Computed values

According to HSE06 on r2SCAN geometries, an O atom (bonded to 2 In, 1 Ga and 1 Zn; 3.42 Å from the defect) at an O vacancy holding one H (charge -1; as H on metal; the missing O was bonded to 3 In and 1 Ga; nearest metals Ga at 1.5 Å, Zn at 1.9 Å, Ga at 2.2 Å, Zn at 3.2 Å and Ga at 3.3 Å) in amorphous InGaZnO4 (a-InGaZnO4) (remark: such values missed their lab check; a learned potential made the glass; metals trap two of the electrons, and in HSE06 such forms are almost never as stable as charge +1; the sign means little, as η is near 1) has a nuclear quadrupole coupling constant C_Q of ¹⁷O of 2.18 MHz.
At the r²SCAN level, an O atom (bonded to 1 In and 3 Zn; 2.71 Å from the defect) at interstitial H (charge -1; as H on metal; nearest metals Zn at 1.7 Å, In at 2.1 Å, Zn at 2.3 Å, Ga at 2.6 Å and In at 3.2 Å) in amorphous 1:1:2 indium-gallium-zinc oxide (remark: such values missed their lab check; a learned potential made the glass; usually not the lowest form at this charge) shows a nuclear quadrupole coupling constant C_Q of ¹⁷O of -2.84 MHz and an asymmetry parameter η of the electric field gradient tensor of 0.83.
At the r2SCAN with semicore states level, an O atom (bonded to 2 In and 1 Ga at 1.78 to 2.11 Å) in indium gallium oxide (amorphous, 3 In per 1 Ga) (defect-free quenched configuration #4) (remark: such values missed their lab check; a learned potential made the glass) shows a nuclear quadrupole coupling constant C_Q of ¹⁷O of 4.81 MHz.
According to r²SCAN, an O atom (bonded to 3 In and 1 Zn at 2.10 to 2.17 Å) in amorphous 4:2:3 indium-gallium-zinc oxide (defect-free quenched configuration #3) (remark: such values missed their lab check; a learned potential made the glass) has a nuclear quadrupole coupling constant C_Q of ¹⁷O of 2.73 MHz and an asymmetry parameter η of the electric field gradient tensor of 0.27.
At the r²SCAN level, an O atom (bonded to 4 In; 2.73 Å from the defect) at an O vacancy holding one H (charge +1; as H on metal; the missing O was bonded to 3 In; nearest metals In at 1.9 Å, In at 2.2 Å, In at 2.8 Å, In at 3.3 Å and In at 3.6 Å) in amorphous In-Ga-Zn oxide (In:Ga:Zn = 10:1:1) (remark: such values missed their lab check; a learned potential made the glass) shows a nuclear quadrupole coupling constant C_Q of ¹⁷O of 2.27 MHz and an asymmetry parameter η of the electric field gradient tensor of 0.53.
According to LAK on r2SCAN geometries, an O atom (bonded to 3 In and 1 Zn; to 4 In and 1 Zn without the defect; 1.99 Å from the defect) at an O vacancy (charge +2; the missing O was bonded to 4 In; nearest metals In at 1.7 Å, In at 2.1 Å, In at 2.3 Å, In at 2.5 Å and Zn at 3.2 Å) in amorphous 5:1:6 indium-gallium-zinc oxide (remark: such values missed their lab check; a learned potential made the glass; includes a lasting rearrangement of the glass) has a nuclear quadrupole coupling constant C_Q of ¹⁷O of 1.68 MHz.
At the HSE06 on r2SCAN geometries level, an O atom (bonded to 4 In; 2.92 Å from the defect) at an O vacancy (charge 0; the missing O was bonded to 3 In; nearest metals In at 1.4 Å, In at 2.1 Å, In at 2.4 Å, In at 3.3 Å and In at 3.3 Å) in amorphous In-Zn oxide (In:Zn = 2:1) (remark: such values missed their lab check; a learned potential made the glass) shows a nuclear quadrupole coupling constant C_Q of ¹⁷O of 2.24 MHz.
At the HSE06 on r2SCAN geometries level, an O atom (bonded to 3 In and 1 Ga; 2.87 Å from the defect) at an O vacancy (charge +2; the missing O was bonded to 4 In; nearest metals In at 2.4 Å, Ga at 2.4 Å, In at 2.6 Å, In at 2.7 Å and In at 2.7 Å) in amorphous 3:1:1 indium-gallium-zinc oxide (remark: such values missed their lab check; a learned potential made the glass; the structure isn't a minimum in HSE06) shows a nuclear quadrupole coupling constant C_Q of ¹⁷O of -2.06 MHz.
According to r²SCAN, an O atom (bonded to 2 Ga and 1 Zn at 1.84 to 1.96 Å) in amorphous 1:3:2 indium-gallium-zinc oxide (defect-free quenched configuration #2) (remark: such values missed their lab check; a learned potential made the glass) has a nuclear quadrupole coupling constant C_Q of ¹⁷O of 5.59 MHz and an asymmetry parameter η of the electric field gradient tensor of 0.45.
According to HSE06 on r2SCAN geometries, an O atom (bonded to 2 In, 1 Ga and 1 Zn; 3.06 Å from the defect) at interstitial H (charge -1; as H on metal; nearest metals Zn at 1.5 Å, Ga at 2.1 Å, In at 2.6 Å, In at 3.2 Å and Ga at 3.5 Å) in amorphous 2:1:1 indium-gallium-zinc oxide (remark: such values missed their lab check; a learned potential made the glass; usually not the lowest form at this charge) has a nuclear quadrupole coupling constant C_Q of ¹⁷O of -2.59 MHz.
At the r2SCAN with semicore states level, an O atom (bonded to 2 Ga at 1.78 Å) in amorphous Ga2O3 (defect-free, quenched sample 2) (remark: such values missed their lab check; a learned potential made the glass) shows a nuclear quadrupole coupling constant C_Q of ¹⁷O of 4.87 MHz.
According to HSE06 on r2SCAN geometries, an O atom (bonded to 3 In and 1 Zn; 3.06 Å from the defect) at interstitial H (charge +1; as a hydroxyl; nearest metals Zn at 2.4 Å, In at 2.7 Å, Ga at 2.8 Å, In at 2.8 Å and Zn at 3.0 Å) in amorphous 5:1:3 indium-gallium-zinc oxide (remark: such values missed their lab check; a learned potential made the glass) has a nuclear quadrupole coupling constant C_Q of ¹⁷O of -2.37 MHz.